First-principles data

an extra Re atom in amorphous W50Si20N30, relaxed from the largest voids, mean over sites by PBEsol on r²SCAN geometries (remark: the same calculation in r2SCAN missed its lab check; a learned potential made the glass; an estimate, as the glass settled further at some sites; a lower path may be missing; single hops understate the barrier to diffusion) -> solution energy at the easiest hop's saddle (against bulk Re) 2.29 eV
additional indium atom in the amorphous W50Si20N30 matrix, initial guess: largest voids, structure relaxed, mean across sites by r2SCAN meta-GGA (remark: this method missed its lab check; a learned potential made the glass; an estimate, as the glass settled further at some sites; the glass settled further at some sites; other atoms move most in some hops; single hops understate the barrier to diffusion) -> solution energy at the easiest hop's saddle (against bulk In) 3.18 eV
additional potassium atom in the amorphous Ru70Ta30 matrix, initial guess: largest voids, structure relaxed, mean across sites by PBEsol on r²SCAN geometries (remark: not checked against measurements; a learned potential made the glass; other atoms move most in some hops) -> solution energy at the easiest hop's saddle (against bulk K) 7.03 eV
an extra Y atom in amorphous TiN, relaxed from the largest voids, mean over sites by RPBE on r²SCAN geometries (remark: the same calculation in r2SCAN missed its lab check; a learned potential made the glass; an estimate, as the glass settled further at some sites; single hops understate the barrier to diffusion) -> solution energy at the easiest hop's saddle (against bulk Y) 1.81 eV
additional gallium atom in the amorphous WN matrix, initial guess: largest voids, structure relaxed, mean across sites by r2SCAN meta-GGA (remark: this method missed its lab check; a learned potential made the glass; some hops end in hardly any well; the glass settled further at some sites; a lower path may be missing; an estimate, as the glass settled further at some sites; other atoms move most in some hops; single hops understate the barrier to diffusion) -> solution energy at the easiest hop's saddle (against bulk Ga) 2.84 eV
additional tin atom in the amorphous Cu50Zr50 matrix, initial guess: largest voids, structure relaxed, mean across sites by PBEsol on r²SCAN geometries (remark: not checked against measurements; a learned potential made the glass; other atoms move most in some hops) -> solution energy at the easiest hop's saddle (against bulk Sn) 0.65 eV
additional lithium atom in the amorphous Ir45Ta55 matrix, initial guess: largest voids, structure relaxed, mean across sites by r2SCAN meta-GGA (remark: not checked against measurements; a learned potential made the glass; some hops end in hardly any well) -> solution energy at the easiest hop's saddle (against bulk Li) 1.72 eV
additional bismuth atom in the amorphous Ti37Al27C36 matrix, initial guess: largest voids, structure relaxed, mean across sites by PBEsol on r²SCAN geometries (remark: the same calculation in r2SCAN missed its lab check; a learned potential made the glass; other atoms move most in some hops; an estimate, as the glass settled further at some sites; single hops understate the barrier to diffusion) -> solution energy at the easiest hop's saddle (against bulk Bi) 3.09 eV
additional zirconium atom in the amorphous TaC matrix, initial guess: largest voids, structure relaxed, mean across sites by RPBE on r²SCAN geometries (remark: the same calculation in r2SCAN missed its lab check; a learned potential made the glass; an estimate, as the glass settled further at some sites; the glass settled further at some sites; single hops understate the barrier to diffusion) -> solution energy at the easiest hop's saddle (against bulk Zr) 0.75 eV
additional potassium atom in the amorphous Ru72B28 matrix, initial guess: largest voids, structure relaxed, mean across sites by RPBE on r²SCAN geometries (remark: not checked against measurements; a learned potential made the glass; other atoms move most in some hops) -> solution energy at the easiest hop's saddle (against bulk K) 7.15 eV
additional lanthanum atom in the amorphous Ta4N5 matrix, initial guess: largest voids, structure relaxed, mean across sites by RPBE on r²SCAN geometries (remark: the same calculation in r2SCAN missed its lab check; a learned potential made the glass; other atoms move most in some hops; an estimate, as the glass settled further at some sites; single hops understate the barrier to diffusion) -> solution energy at the easiest hop's saddle (against bulk La) 1.39 eV
additional zirconium atom in the amorphous Ta50N32O18 matrix, initial guess: largest voids, structure relaxed, mean across sites by r2SCAN meta-GGA (remark: this method missed its lab check; a learned potential made the glass; an estimate, as the glass settled further at some sites; single hops understate the barrier to diffusion) -> solution energy at the easiest hop's saddle (against bulk Zr) -0.18 eV
additional silver atom in the amorphous Ni60Nb40 matrix, initial guess: largest voids, structure relaxed, mean across sites by PBEsol on r²SCAN geometries (remark: not checked against measurements; a learned potential made the glass; other atoms move most in some hops) -> solution energy at the easiest hop's saddle (against bulk Ag) 3.06 eV
additional tin atom in the amorphous Ru72B28 matrix, initial guess: largest voids, structure relaxed, mean across sites by r2SCAN meta-GGA (remark: not checked against measurements; a learned potential made the glass; other atoms move most in some hops) -> solution energy at the easiest hop's saddle (against bulk Sn) 3.04 eV
an extra Ga atom in amorphous TiN, relaxed from the largest voids, mean over sites by RPBE on r²SCAN geometries (remark: the same calculation in r2SCAN missed its lab check; a learned potential made the glass; a lower path may be missing; other atoms move most in some hops; an estimate, as the glass settled further at some sites; the glass settled further at some sites; single hops understate the barrier to diffusion) -> solution energy at the easiest hop's saddle (against bulk Ga) 3.02 eV
additional tantalum atom in the amorphous Ta36Si14N50 matrix, initial guess: largest voids, structure relaxed, mean across sites by r2SCAN meta-GGA (remark: this method missed its lab check; a learned potential made the glass; an estimate, as the glass settled further at some sites; the glass settled further at some sites; other atoms move most in some hops; single hops understate the barrier to diffusion) -> solution energy at the easiest hop's saddle (against bulk Ta) 1.95 eV